Ti2VSi2(100) (P4/mbm, #127), 6.4 Å slab by PBEsol+SOC => E_surf 2.86 J/m²
post-perovskite CaIrO3, Bi incorporated on the Ir sublattice, on 1 of 6 sublattice sites by TM => N(E) within ~0.4 eV of E_F 0.451 states/eV per atom
Sc4ZnN3 (P63/mmc, #194) by OFR2 => N(E) within ~0.4 eV of E_F 0.382 states/eV per atom
GaAl4P4As (I-4), Si substituting for P, 1 in 16 by r2SCAN meta-GGA => cell parameter a 8.739 Å, unit-cell edge length c 5.521 Å, ⟨d_NN⟩ (dopant site, 4-fold coordination) 2.413 Å, ΔV/V (per-atom volumes) 0.669 %
IrCo7Ni2 (C2/m, #12) by r2SCAN meta-GGA => N(E) within ~0.2 eV of E_F 0.978 states/eV per atom, spin polarization near the Fermi level -65.67 %, largest atomic spin magnetic moment 1.985 μ_B
Ca3Rh (Pnma, #62) by DFT-LDA => N(E) within ~0.4 eV of E_F 0.552 states/eV per atom
YPt2Al(11-20) (P63/mmc, #194), 10.8 Å slab by GAM => N(E) within ~0.2 eV of E_F 0.510 states/eV per atom
IrO2 (Pa-3), Cl substituting for O, 1 in 16 by r2SCAN meta-GGA => N(E) within ~0.4 eV of E_F 0.619 states/eV per atom